Computed values

Fe (space group Im3̄m, cubic), +1.6% biaxial strain in the (001) plane
functional: DFT (r2SCAN)
density of states within about 0.2 eV of the Fermi level: 0.769 states/eV per atom
mean Fermi velocity: 4.172 10⁵ m/s
spin polarisation near the Fermi level: -28.62 %
largest spin moment on one atom: 2.518 μB
expt.: unstrained Fe (Im-3m): ordered moment 2.2 μB (for Fe, polarized neutron diffraction)

Pt3S2Se4 (space group Cm)
functional: PBE+D3(BJ)
remark: doubtful
density of states within about 0.2 eV of the Fermi level: 0.175 states/eV per atom

NaCl-type LaTe
functional: DFT (r2SCAN)
density of states within about 0.2 eV of the Fermi level: 0.684 states/eV per atom
mean Fermi velocity: 6.593 10⁵ m/s

Zr2Pd3AlCl2 (space group I-4m2), at 2 GPa
functional: PBE+D3(BJ)
density of states within about 0.2 eV of the Fermi level: 0.535 states/eV per atom